With LDA, we obtain for Al4NP3 (R3m) a harmonic average of the effective mass of holes over crystal directions of 0.346 m0.
Calculations on ordered Si0.75Ge0.25O2 (P21212) with r²SCAN yield a harmonic average of the effective mass of holes over crystal directions of 2.738 m0 and a ΔE_mix vs. P212121 SiO2 and P212121 GeO2 of 9.319 meV atom⁻¹.
With mBEEF, we obtain for Hf3S5Te (P31m) a harmonic average of the effective mass of holes over crystal directions of 0.414 m0.
Calculations on a sheet of HfS2 (R-3m) (2 layers) with rVV10 yield a harmonic average of the effective mass of holes over crystal directions of 0.265 m0.
Calculations on Cu2CdGeSe3S (Cm) with r²SCAN yield a harmonic average of the effective mass of holes over crystal directions of 0.221 m0, a median optical transition energy E_med of 3.671 eV and a ΔE_mix vs. I-42m Cu2CdGeSe4 and I-42m Cu2CdGeS4 of 2.939 meV atom⁻¹.
With r²SCAN+D3(BJ), we obtain for Ga2Te3Se2 (C2/m) a harmonic average of the effective mass of holes over crystal directions of 0.530 m0, a modulus of rigidity (Hill average) of 14.41 GPa and a Hill-averaged Young's modulus of 34.75 GPa.
With PBEsol, we obtain for ordered Y3GaSe4.5S1.5 (P1) (remark: doubtful) a harmonic average of the effective mass of holes over crystal directions of 0.494 m0.
With PBEsol, we obtain for Al4InGaP4As2 (Cm) a harmonic average of the effective mass of holes over crystal directions of 0.258 m0 and a ΔE_mix vs. Cm In5GaP4As2 and Cm Al5GaP4As2 of 4.497 meV atom⁻¹.